DFT results

hybrid DFT (HSE06) predicts that As2Sb2TeSe2 (space group Pm) (remark: doubtful: it includes the strain energy of another functional's geometry) has an energy of mixing from As2Sb2Te3 and As2Sb2Se3 in the R-3m structure of 12.39 meV/atom.